[DFT (r2SCAN)] L12 ZrPt3 in Pm-3m, +1.5% biaxial strain in the (001) plane: DOS near E_F (about ±0.2 eV) = 0.139 states/eV per atom, strain-induced change in total energy = 7.729 meV/atom, mean in-plane stress σ_∥ (positive = tensile) = 4.933 GPa
[DFT (PBEsol)] Al2TaC3 in P-3m1, -1% biaxial strain in the (10-10) plane: DOS near E_F (about ±0.2 eV) = 0.303 states/eV per atom, strain-induced change in total energy = 2.901 meV/atom, mean in-plane stress σ_∥ (positive = tensile) = -4.709 GPa
[rVV10] InPbTe in R-3m: DOS near E_F (about ±0.2 eV) = 0.244 states/eV per atom, G_VRH = 7.84 GPa, Young's modulus E in the Hill approximation = 21.20 GPa, c11 = 32.86 GPa, c12 = 17.36 GPa, c13 = 19.31 GPa
[DFT (r2SCAN)] ZrAgAl in P-6m2, -0.75% uniaxial strain along [0001]: DOS near E_F (about ±0.2 eV) = 0.595 states/eV per atom, average Fermi velocity = 3.969 10⁵ m/s, strain-induced change in total energy = 0.452 meV/atom, uniaxial normal stress (compression negative) = -0.695 GPa
[DFT (r2SCAN)] AlNb4 in I4/m: DOS near E_F (about ±0.2 eV) = 1.112 states/eV per atom
[DFT (r2SCAN)] WCo in Pmma, +0.75% biaxial strain in the (001) plane: DOS near E_F (about ±0.2 eV) = 0.818 states/eV per atom, average Fermi velocity = 3.944 10⁵ m/s, strain-induced change in total energy = 2.556 meV/atom, mean in-plane stress σ_∥ (positive = tensile) = 4.209 GPa
[DFT (PBEsol)] NdNi4In in F-43m: DOS near E_F (about ±0.2 eV) = 1.860 states/eV per atom, spin polarisation in the vicinity of the Fermi level = 72.07 %, largest atomic spin magnetic moment = 3.027 μB
[SCAN] Ta2ZrMoP4 in Pmm2, on the lattice of Ta2NbMoP4: DOS near E_F (about ±0.2 eV) = 0.236 states/eV per atom
[DFT (r2SCAN)] Na2NiZnO4 in P2/m, +1.2% uniaxial strain along [100]: DOS near E_F (about ±0.2 eV) = 0.252 states/eV per atom, strain-induced change in total energy = 0.843 meV/atom, uniaxial normal stress (compression negative) = 2.312 GPa
[HSEsol] PtAu2 in C2/m: DOS near E_F (about ±0.2 eV) = 0.335 states/eV per atom
[TM] ScZrBi in I4/mmm: DOS near E_F (about ±0.2 eV) = 1.008 states/eV per atom
[DFT (r2SCAN)] CaLaPt2Zn2 in P-3m1, on the lattice of SrLaPt2Zn2 (remark: doubtful): DOS near E_F (about ±0.2 eV) = 0.622 states/eV per atom